Crystal & Space group & System & Functional & Ionization energy [eV] \\
\hline
diaspore (HAlO2) & Pnma & (010) surface, 5.7 Å film & PBE0@PBE & 8.97 \\
rhombohedral Cd$_{2}$SSe & No. 160 & (11$\bar{2}$0) surface, 4.2 Å film & DFT-PBEsol & 5.82 \\